Computed values

Q: What does r2SCAN meta-GGA give for the (001) surface of Ca5InAl2 in I4/mcm (ending in In over 2 Ca and, on the other side, ending in 2 Ca over CaAl2)?
A: The avg. surface energy γ_s is 0.66 J m-2 and the average of the principal surface stresses (mean of both faces, tension positive) is -0.4 N/m.

Q: What does r2SCAN with HSE06 band edges give for hydrogen in an interstitial position in devitrite (Na₂Ca₃Si₆O₁₆)?
A: The trap level E_t − E_v (+/-) is 3.79 eV and the trap depth E_c − E_t (+/-) is 2.29 eV.

Task: estimate the HSE06 hybrid DFT result for a native phosphorus interstitial in ordered In₀.₂₅Al₀.₇₅P in P4̄3m (remark: further charges may be stable).
Answer: trap level E_t − E_v (3+/+) 0.00 eV, trap depth E_c − E_t (3+/+) 2.41 eV, trap level E_t − E_v (+/-) 1.62 eV and trap depth E_c − E_t (+/-) 0.79 eV

Task: estimate the r2SCAN+rVV10 with HSE06 band edges result for fluorine substituting for tellurium in HgCdTeSe in R3m (Δμ at the growth limit of lowest defect ΔH_f) (remark: further charges may be stable).
Answer: energy of defect formation with the Fermi level at the gap centre 1.18 eV